We ran PET-OMat-S (machine-learned potential) on ordered PdGe₀.₅Si₀.₅ (Pmn2₁, No. 31) and found that its arithmetic mean of the Voigt and Reuss shear moduli is 44.80 GPa and its VRH Young's modulus is 121.0 GPa.
We ran EAM (force field) on Ni₂PtFe (P-6m2, No. 187) and found that its arithmetic mean of the Voigt and Reuss shear moduli is 50.21 GPa, its VRH Young's modulus is 136.5 GPa, its stiffness matrix element C11 is 233.3 GPa, its stiffness matrix element C12 is 161.4 GPa, its stiffness matrix element C13 is 102.1 GPa and its stiffness matrix element C33 is 260.8 GPa.